Relaxed structures from a DFT study of Sc on Y's site in Y2O3 (Ia-3)

They can include metastable forms and reference structures, such as a clean host or a free molecule. Learned potentials proposed many of the starting structures, and made any amorphous part.

A periodic cell (O96ScY63, charge -1, net moment 1 μB), relaxed in HSEsol:
160
Lattice="0 -10.511 -10.511 10.511 0 10.511 -10.511 -10.511 0" pbc="T T T"
O -1.579 -11.777 -9.361
O -4.102 -14.165 -9.25
O -6.52 -16.922 -8.914
Y -7.869 -18.413 -7.877
Y -4.91 -15.764 -7.883
Y -2.628 -13.138 -7.884
Y -0.336 -10.525 -7.873
O -3.997 -11.662 -6.859
O -6.52 -14.618 -6.848
O 1.256 -9.353 -6.849
O -6.4 -19.456 -6.527
O -4.106 -17.339 -6.509
O -1.163 -12.105 -6.519
O -8.92 -17.027 -6.409
O -3.664 -14.5 -6.408
O -1.591 -9.251 -6.404
Y -5.259 -13.139 -5.606
Y -0.001 -7.881 -5.597
Y -2.628 -16.108 -5.252
Y -7.886 -15.423 -5.252
Y -2.63 -10.857 -5.258
Y 2.634 -10.186 -5.289
Y -5.262 -18.404 -4.924
Y 0.021 -13.128 -4.931
O -3.669 -19.758 -4.096
O -6.849 -17.029 -4.104
O -1.565 -14.51 -4.131
O 1.601 -11.771 -4.098
O -3.665 -9.249 -4.103
O -1.153 -17.364 -3.99
O -6.408 -14.171 -3.995
O -4.106 -12.107 -4.023
O 1.151 -8.922 -3.998
O -1.159 -6.845 -3.993
O -3.995 -16.917 -3.657
O -9.251 -14.611 -3.663
O 1.269 -14.616 -3.682
O -1.25 -11.663 -3.687
O 3.989 -9.371 -3.67
Y -2.622 -13.149 -2.651
Y -2.632 -18.394 -2.627
Y -5.596 -15.751 -2.611
Y -0.335 -15.768 -2.637
Y -7.868 -13.143 -2.609
Y 2.625 -13.137 -2.631
Y -4.906 -10.518 -2.628
Y 0.332 -10.507 -2.623
Y 5.597 -10.513 -2.628
Y -2.627 -7.899 -2.61
Y 2.625 -7.883 -2.628
Y -0.344 -5.257 -2.626
O -1.263 -19.877 -1.591
O 1.265 -16.921 -1.593
O -3.985 -14.606 -1.591
O -6.512 -11.651 -1.566
O 3.994 -11.666 -1.591
O -1.272 -9.368 -1.583
O 1.261 -6.402 -1.584
O -1.139 -14.184 -1.275
O 1.157 -12.105 -1.264
O -3.614 -11.768 -1.26
O 6.408 -8.925 -1.257
O 4.105 -6.847 -1.258
O -1.141 -3.664 -1.253
O -1.584 -17.036 -1.156
O 3.66 -14.506 -1.153
O -9.366 -12.113 -1.243
O -4.121 -8.922 -1.248
O -6.845 -14.5 -1.15
O 6.848 -11.775 -1.144
O 1.59 -9.249 -1.147
O -1.595 -6.516 -1.148
Y 0.003 -18.4 -0.342
Y -5.2 -13.069 -0.279
Y 5.255 -13.141 -0.347
Y -0.018 -7.896 -0.335
Y 2.626 -16.116 0.004
Y -2.625 -15.434 -0.003
Y -7.905 -10.902 0.035
Y 2.626 -10.858 -0.001
Y 7.888 -10.172 0.003
Y 2.639 -5.577 0.011
Y -2.622 -4.905 0
Y -2.719 -10.221 0.072
Y 0.002 -13.143 0.341
Y 5.255 -7.888 0.344
Y -5.256 -7.884 0.36
Y 0.026 -2.644 0.381
O -1.522 -11.763 1.141
O -6.856 -9.283 1.14
O 6.851 -6.541 1.147
O 1.597 -14.509 1.155
O -4.11 -14.256 1.247
O 3.66 -9.255 1.152
O -3.663 -6.488 1.152
O 1.649 -3.966 1.216
O 1.15 -17.36 1.263
O -6.583 -12.254 1.297
O 4.107 -12.108 1.261
O -1.164 -8.92 1.275
O 9.365 -8.927 1.265
O 1.145 -6.833 1.266
O -1.271 -14.603 1.582
O 1.28 -11.659 1.6
O 6.517 -9.37 1.594
O 3.991 -6.425 1.591
O -1.249 -4.107 1.599
O -4.014 -9.255 1.654
O 1.267 -1.219 1.677
Y -5.581 -10.612 2.532
Y 0.331 -15.76 2.625
Y -2.709 -13.066 2.554
Y 2.626 -13.141 2.627
Y -0.342 -10.51 2.631
Y 4.907 -10.512 2.626
Y -2.62 -7.861 2.633
Y 2.623 -7.883 2.623
Y 7.881 -7.886 2.629
Y 5.579 -5.25 2.621
Y 0.376 -5.228 2.642
Sc 2.616 -2.63 2.627
O 3.945 -4.052 3.59
O -4.028 -11.644 3.739
O 1.264 -9.353 3.669
O -1.244 -6.379 3.682
O 9.243 -6.405 3.664
O 1.149 -14.173 3.994
O -1.174 -12.092 3.988
O 4.103 -8.918 3.992
O 6.401 -6.848 3.994
O 1.202 -3.598 3.962
O 3.578 -1.314 4.025
O 3.659 -11.771 4.104
O -1.587 -9.236 4.118
O 1.602 -6.503 4.106
O 6.808 -3.983 4.094
Y 0.002 -7.874 4.914
Y 5.22 -2.616 4.887
Y 7.871 -5.584 5.247
Y 2.639 -4.881 5.224
Y -2.635 -10.853 5.262
Y 2.625 -10.166 5.259
Y -0.011 -13.134 5.591
Y 5.255 -7.881 5.602
O 1.591 -11.773 6.412
O 3.659 -6.511 6.399
O 8.916 -3.991 6.407
O 1.15 -8.919 6.523
O 4.103 -3.664 6.505
O 6.392 -1.601 6.532
O 3.991 -9.359 6.842
O 6.514 -6.405 6.847
O -1.262 -11.665 6.855
Y 0.348 -10.517 7.891
Y 2.633 -7.89 7.89
Y 4.907 -5.257 7.878
Y 7.882 -2.628 7.885
O 6.516 -4.106 8.919
O 4.102 -6.843 9.249
O 1.588 -9.262 9.369
